{"compound": "Ta at the coincidence interface of W(001) with TiN(001)", "system": "most stable site, one solute atom per 0.80 nm², matched at 8:9 surface cells, rotated by 45°, TiN strained by -0.2% and -0.2%", "method": "r2SCAN", "remark": "an idealized interface, with no sites tried inside the TiN", "nearest N neighbour distance from the Ta solute [Å]": 2.41, "nearest Ti neighbour distance from the Ta solute [Å]": 2.62, "nearest W neighbour distance from the Ta solute [Å]": 2.75, "Ta solute charge from Bader analysis [e]": 0.73, "Voronoi cell volume of the Ta solute [Å3]": 15.9}